{"formula": "Rb2K2Mn3O6", "sg": "C2/m", "xc": "DFT (r2SCAN)", "maximum local spin moment [μB]": 3.520}